| Formula | Functional | Remark | Result |
|---|---|---|---|
| I-42d ZnGeAs2(110) on I-42d CuGaSe2(110) | r2SCAN+rVV10 | - | interface separation energy 1.38 J/m²; shortest distance across the interface 2.33 Å; potential step due to the interface dipole -0.0123 eV |
| Cu(001)/N-ended Ta2N(11−21) interface | r2SCAN+rVV10 | - | work of interfacial separation per unit area 2.27 J/m²; interfacial work of adhesion (bounded above by 2γ of the metal) 2.27 J/m²; contact angle 82.9 degrees; separation between the metal and substrate slabs 1.50 Å |
| I4/mcm Ta2Ni(110) on I41/amd ZrSiO4(110) | r2SCAN+rVV10 | this method failed a lab check: work of separation | interface separation energy 2.14 J/m² |
| trigonal Ni2In3(01-11)/cubic Sr3SnO(110) stack | r2SCAN+rVV10 | - | interface separation energy 1.07 J/m²; shortest distance across the interface 2.77 Å; contact potential difference (CPD) 2.43 eV |
| cubic SnTe(100)/tetragonal BaTiO3(100) stack | r2SCAN+rVV10 | - | interface separation energy 0.569 J/m²; shortest distance across the interface 2.20 Å; potential step due to the interface dipole 0.186 eV |
| tetragonal Sn(110)/cubic PtAl(110) stack, lattice match 2 | r2SCAN+rVV10 | - | interface separation energy 2.28 J/m²; shortest distance across the interface 2.64 Å; contact potential difference (CPD) -0.287 eV |
| tetragonal BiOCl(001)/cubic GaP(100) stack | r2SCAN+rVV10 | - | interface separation energy 0.443 J/m²; shortest distance across the interface 2.88 Å; potential step due to the interface dipole -0.231 eV |
| face-centered cubic Al(111)/Fe2P-type Pd2Si(11-21) stack | r2SCAN+rVV10 | - | interface separation energy 2.61 J/m²; shortest distance across the interface 2.49 Å; contact potential difference (CPD) -1.01 eV |
| cubic Laves phase MgCu2(111)/quartz-type AlAsO4(0001) stack | r2SCAN+rVV10 | this method failed a lab check: work of separation | interface separation energy 1.67 J/m² |
| cubic ZrN(100)/fcc Cu(100) stack, lattice match 3 | r2SCAN+rVV10 | - | interface separation energy 2.21 J/m²; shortest distance across the interface 2.16 Å; contact potential difference (CPD) -2.45 eV |
| Fd-3m Pd13Te3(100) on Fm-3m TaN(100), fit 2 | r2SCAN+rVV10 | - | interface separation energy 2.40 J/m²; shortest distance across the interface 2.19 Å; contact potential difference (CPD) 1.59 eV |
| tetragonal AgInS2(110)/half-Heusler ThNiSn(110) stack | r2SCAN+rVV10 | - | interface separation energy 1.95 J/m²; shortest distance across the interface 2.35 Å; potential step due to the interface dipole 1.68 eV |
| CaF2-type NiSi2(111)/tetragonal InGaAs2(100) [zincblende (110)] stack | r2SCAN+rVV10 | this method failed a lab check: work of separation | interface separation energy 1.10 J/m² |
| Pm-3m HoMg(110) on Pnma SrIn2O4(101) | r2SCAN+rVV10 | this method failed a lab check: work of separation | interface separation energy 2.86 J/m² |
| Fm-3m Au(111) on Fd-3m SrPd2(111) | r2SCAN+rVV10 | - | interface separation energy 2.34 J/m²; shortest distance across the interface 2.73 Å; contact potential difference (CPD) 2.55 eV |
| hexagonal Re(0001)/hexagonal Tc(0001) stack | r2SCAN+rVV10 | - | interface separation energy 5.96 J/m²; shortest distance across the interface 2.76 Å; contact potential difference (CPD) 0.382 eV |